Simulation summary

crystal	symmetry	method	result	expt.
KY2NbO6	R3	r²SCAN	density ρ 4.595 g/cm³; ⟨dNN⟩ 2.104 Å; a-axis length 5.746 Å; c-axis length 15.39 Å; average nearest-neighbor distance at the 6-coordinate Y site 2.280 Å	-
Ca1 O1	Cmcm, No. 63	r²SCAN	density ρ 3.123 g/cm³; ⟨dNN⟩ 2.296 Å; a-axis length 3.539 Å; unit-cell edge length b 14.18 Å; c-axis length 4.755 Å; minimum nearest-neighbour distance for Ca 2.266 Å	Ca1 O1 (lime, cubic, Fm-3m): density 3.32 g/cm³